| Compound | Symmetry | System | Theory | Remark | Result |
|---|---|---|---|---|---|
| Co substituting for Si at the (011) twin boundary in C54 TiSi2 | - | 0.88 solute atoms per nm², with a the shortest axis and c the longest | LDA + Landauer transport | the same calculation in r2SCAN missed its lab check on pure metals' clean boundaries; what a magnetic solute adds depends strongly on the functional; the functionals differ on the solute's moment; may not be converged; its magnetic state is unsure | additional specific resistance due to the solute 0.353 fΩ m²; resistance-area product 1.15 fΩ m²; electron reflection coefficient R (mean) 41.2 %; Landauer G/A 0.3589 ×10¹⁵ S/m² |
| ordered Hf0.5Zr0.5O2 | Pc | zirconium vacancy defect, spin-1/2 center of approximate C1 symmetry in the -3 charge state, polar o-phase, Hf and Zr ordered on alternate (001) planes | r2SCAN on HSE06 geometries | this charge is never the stable one | total hafnium spin population 0.00 electrons; total oxygen spin population 1.02 electrons; total zirconium spin population -0.02 electrons |